Computed values

We ran hybrid DFT (HSE06) on W on In's site next to a vacancy of In in InGaZnO4 (P2/m) (Ga and Zn ordered in rows, charge +2, spin 1, on the In site with 6 O at a mean 2.19 Å and the In site with 6 O at a mean 2.19 Å, about C2 symmetry, nucleus: Zn with 5 O at 1.95 to 2.18 Å, 2.04 Å from the atom with the most spin, mean of 2 alike) (remark: the isotropic part lacks core polarization) and found that its isotropic hyperfine coupling constant of ⁶⁷Zn is -10.1 MHz and its axial hyperfine parameter b(⁶⁷Zn) (where A∥ = a + 2b) is 1.27 MHz.

When the point defect Mn(Zn) in zincite (ZnO) (charge +2, spin 3/2, about Cs symmetry, nucleus: Zn with 4 O at 1.93 to 2.13 Å, 3.32 Å from the atom with the most spin, mean of 2 alike) is calculated with PBEsol on HSE06 geometries (remark: the isotropic part lacks core polarization), the isotropic hyperfine coupling constant of ⁶⁷Zn is 3.41 MHz and the axial hyperfine parameter b(⁶⁷Zn) (where A∥ = a + 2b) is 0.29 MHz.